With LDA, we obtain for the thallium copper manganese nitride TlCuMnN₂ (No. 115) a net spin moment of 0.4 Bohr magnetons per atom. With PBEsol, we obtain for the yttrium scandium indium nitride YSc₂InN₄ (No. 119) (+1.5% biaxial strain in the (001) plane) a volume of 13 Å³/atom.